{"formula": "GaZn2YMg", "sg": "I-4m2", "xc": "r2SCAN+SOC", "calculated band gap [eV]": 0.0}
{"formula": "IrLa", "sg": "P63/mmc", "xc": "HISS", "calculated band gap [eV]": 0.0}
{"formula": "SnCuAgZr", "sg": "F-43m", "case": "at the lattice parameters of ZrRhCuSn", "xc": "rMS-RPBEl", "calculated band gap [eV]": 0.0}
{"formula": "Se2Br", "sg": "C2/m", "xc": "PBEsol+D3", "calculated band gap [eV]": 0.4}
{"formula": "Ba3ZnO", "sg": "Pm-3m", "case": "on the lattice of Ca3ZnO", "xc": "HSE06", "calculated band gap [eV]": 0.0}
{"formula": "TlK2AsCl6", "sg": "R3", "case": "+1.6% (11-20) biaxial strain", "xc": "HSE06", "remark": "doubtful: the cells may differ in a second way, such as a distortion that only some of them made, so their differences needn't come from the stated change", "calculated band gap [eV]": 3.2}
{"formula": "MoRu2", "sg": "P-6m2", "xc": "PBEsol", "calculated band gap [eV]": 0.0}
{"formula": "BiZnCaSrAs", "sg": "Cmc21", "xc": "HSE06", "calculated band gap [eV]": 0.8}
{"formula": "Cu3NbTi4", "sg": "P4/mmm", "xc": "HSE06", "calculated band gap [eV]": 0.0}
{"formula": "GaSr2Ba", "sg": "P4mm", "xc": "HSE06", "calculated band gap [eV]": 0.0}
{"formula": "Pd3Al", "sg": "P63/mmc", "xc": "PBEsol+DMFT", "calculated band gap [eV]": 0.0}
{"formula": "NbTlO4", "sg": "Pnc2", "xc": "AK13", "calculated band gap [eV]": 2.5}